Calculated properties

Within GGA-PBEsol, Cu1 Fe5 Se6 [No. 164] (-2% uniaxial strain parallel to [11-20]) is found to have an average lateral strain of 1.439 %.
Within GGA-PBEsol, K2Ag2SeTe [P4mm] (+2.4% uniaxial strain along [001]) is found to have an average lateral strain of -0.703 %.
C3 Hf1 Nb1 Ta1 [No. 156] (-2% uniaxial strain parallel to [0001]) was studied in GGA-PBE, where its average lateral strain equals 0.512 %.
Within GGA-PBE, Al2 As1 Ga1 P2 [No. 156] (+1% uniaxial strain parallel to [11-20]) is found to have an average lateral strain of -0.238 %.
Within GGA-PBEsol, rutile VO2 [No. 136] (-1% uniaxial strain parallel to [001]) is found to have an average lateral strain of 0.275 %.
Ge1 Hf1 N8 Si4 [No. 82] (+1% uniaxial strain parallel to [001]) was studied in GGA-PBEsol, where its average lateral strain equals -0.333 %.
Within DFT-LDA, ordered Mg0.5Cd0.5Te [No. 156] (-1.5% uniaxial strain parallel to [11-20]) is found to have an average lateral strain of 0.517 %.
Hf1 O7 Sr3 Ti1 [No. 107] (+0.75% uniaxial strain parallel to [001]) was studied in GGA-PBEsol, where its average lateral strain equals -0.160 %.
SnHgSeTe [Pmm2] (+3% uniaxial strain along [010]) was studied in r2SCAN meta-GGA, where its average lateral strain equals -1.034 %.
Within GGA-PBEsol, Cu5 Gd1 [No. 191] (-1% uniaxial strain parallel to [11-20]) is found to have an average lateral strain of 0.359 %.
Br6 Ce1 La1 [No. 174] (+1.5% uniaxial strain parallel to [0001]) was studied in GGA-PBE, where its average lateral strain equals -0.843 %.
Within PBE+D3(BJ), S1 Se1 W1 [No. 164] (-0.75% uniaxial strain parallel to [11-20]) is found to have an average lateral strain of 0.118 %.
Within r2SCAN meta-GGA, HfZr2N3 [P-3m1] (+1% uniaxial strain along [11-20]) is found to have an average lateral strain of -0.202 %.
Mg1 Mn1 Te2 [No. 115] (+1.2% uniaxial strain parallel to [001]) was studied in GGA-PBE, where its average lateral strain equals -0.478 %.
Within PBE+D3(BJ), Sn2PtS5Se [P3m1] (-0.5% uniaxial strain along [0001]) is found to have an average lateral strain of 0.058 %.
Within GGA-PBE, As1 Ga1 In2 N2 [No. 156] (-1% uniaxial strain parallel to [0001]) is found to have an average lateral strain of 0.286 %.